Calculated properties

crystal  space group  functional  Fermi-level DOS projected onto Y 4d orbitals (per eV per Y atom)  Fermi-level DOS projected onto Sc 3d orbitals (per eV per Sc atom)  Fermi-level DOS projected onto Cu 3d orbitals (per eV per Cu atom)
CuScY2  No. 99  DFT (r2SCAN)  1.06  0.83  0.11